First-principles data

GaP [F-43m], Ti on Ga's site at the intrinsic stacking fault on (111), charge +1
functional: HSE06 on r²SCAN geometries (VASP)
remark: not checked against measurements; uncertain by about 0.005 eV from the potential step across the fault
segregation energy (on the site nearest the fault plane, negative if bound, from the side of the polar fault on which the guest's energy is lower): -0.071 eV

InGaZnO4 (amorphous, low density, 4.75 g/cm³), Zn atom (bonded to 3 O; to 4 O without the defect; 1.83 Å from the defect) at an O vacancy (charge 0; the missing O was bonded to 1 In, 1 Ga and 1 Zn; nearest metals In at 1.6 Å, Ga at 1.7 Å, Zn at 1.8 Å, In at 3.7 Å and Zn at 4.0 Å)
functional: r2SCAN
remark: not checked against measurements; a learned potential made the glass; with the core hole its sign may differ
initial-state Zn 1s binding-energy shift (relative to its element's mean in the defect-free film): 0.69 eV
initial-state Zn 1s binding-energy shift (relative to the same atom without the defect): 0.85 eV

single Ag adatom on the Ti(0001) surface
functional: PBEsol
remark: the program warned about an electronic state
distance to the nearest Ti atom (at its lowest site): 2.69 Å
height above the clean surface's outermost atom (at its lowest site): 2.01 Å
magnitude of its Hirshfeld spin moment (at its lowest site): 0.02 μB

β-Si3N4, interstitial silicon, charge -1, spin 1/2, about Cs symmetry, nucleus: N with 3 Si at 1.73 to 1.75 Å, 2.96 Å from the atom with the most spin, mean of 2 alike
functional: PBEsol on HSE06 geometries
isotropic ¹⁴N hyperfine coupling a: 2.69 MHz
axial ¹⁴N hyperfine coupling b (A∥ = a + 2b): 1.13 MHz
quadrupole coupling eQVzz/h of ¹⁴N: -2.29 MHz
net spin on the atom (in its Voronoi cell): 0.029 electrons

gaseous Ta(NtBu)(NMe2)3⁻, doublet, anion of: (tert-butylimido)tris(dimethylamido)tantalum
functional: ωB97X-D3(BJ)
remark: the ion is at best metastable
lowest Hirshfeld spin population on one dimethylamido ligand: 0.04
highest Hirshfeld spin population on one dimethylamido ligand: 0.10

Cu at the Σ13 (31-40)[0001] STGB in hcp Ru, Γ = 1/0.83 atoms/nm²
functional: PBEsol
remark: the same calculation in r2SCAN missed its lab check
segregation energy from a substitutional site in bulk Ru (negative if bound) (most stable site): -0.78 eV

Sn3Au3K [Pmmn], crystal structure from r²SCAN, cell edges a, b, c in order of increasing length
functional: r2SCAN
mean Fermi velocity: 7.55 ×10⁵ m/s

zinc blende AlSb, arsenic at the aluminum position
functional: G₀W₀@r²SCAN + r²SCAN+rVV10 relaxation energies
remark: spin-orbit coupling matters here, and is left out; not converged with the cell's size; not checked against measurements
transition level above valence band (+1/0): 0.76 eV

the gas-phase ion-pair formation e⁻ + GeMeF2 → GeF2⁻ + CH3⁺ + e⁻
functional: PBE0-D3(BJ)//ωB97X-D3(BJ)
remark: not checked against measurements
thermochemical threshold energy at 0 K: 10.25 eV

Ge-Si cleavage by aqueous HO2⁻ (O-O bond preserved) in a Ge(SiH3)(OH)2-SiH3 cluster representing SiGe, plus 3 explicit H2O, etchant conc. 1 M, proceeding associatively
functional: r²SCAN-D4/SMD//B3LYP-D4
remark: this method missed its lab check
Gibbs energy of the reactant complex relative to the separated reactants (25 °C): -2.3 kJ/mol
Gibbs energy of the intermediate relative to the separated reactants (adduct, 25 °C): 6.8 kJ/mol
Gibbs energy of the second transition state relative to the separated reactants (Ge-Si breaks and H transfer, 25 °C): 75.7 kJ/mol
Gibbs energy of the product complex relative to the separated reactants (25 °C): -17.6 kJ/mol

gas-phase dissociative ionization e⁻ + TaCl2(OMe) → TaCl2⁺ + OCH3 + 2 e⁻
functional: CCSD(T)//ωB97X-D3(BJ)
remark: not checked against measurements
thermochemical threshold energy at 0 K: 12.96 eV

*CoCl2 + *H → *CoCl + *HCl on Co(0001)
functional: RPBE//rev-vdW-DF2
remark: this method puts whole depositions too far uphill
reaction energy (each species adsorbed separately): 1.38 eV

RhSi [Pnma], boron in an interstitial position, lowest-energy site, B coordinated by 4 Si and 5 Rh
functional: r2SCAN
remark: rough, from a coarse k-mesh
relaxation volume: 5.7 Å³

isolated system of one neutral zinc atom and one neutral strontium atom, b = 0 trajectory on the lowest electronic state found, as a function of relative translational energy
functional: scalar-relativistic MP2
remark: not checked against measurements
distance of closest approach (at 1 eV): 2.641 Å
distance of closest approach (at 3 eV): 2.224 Å
distance of closest approach (at 100 eV): 1.057 Å
distance of closest approach (at 300 eV): 0.817 Å
distance of closest approach (at 1000 eV): 0.606 Å
distance of closest approach (at 3000 eV): 0.4216 Å

a-SiCN:H with 39 at.% H (modeled as Si36N22C28H54), one N2 molecule
functional: r²SCAN on r²SCAN+rVV10 geometries
remark: not checked against measurements; the glass is a bond-switching model; in some cells the top is approximate, as no saddle converged, or a lower path may be missing
barrier to permeation (highest point of the easiest path through the glass, relative to the free gas, median over 5 cells): 0.70 eV
barrier to diffusion (highest point of the easiest path through the glass, relative to the lowest site, median over 5 cells): 0.65 eV

rutile TiO2, hydrogen-hydrogen pair (H(i)–H(i)), charge 0, spin 1, about C1 symmetry, nucleus: H with 1 O at 0.98 Å and 1 Ti at 2.38 Å, part of the defect, 4.92 Å from the atom with the most spin
functional: HSE06
principal ¹H hyperfine value (smallest in size): -1.09 MHz
principal ¹H hyperfine value (middle in size): -1.47 MHz
principal ¹H hyperfine value (largest in size): 2.55 MHz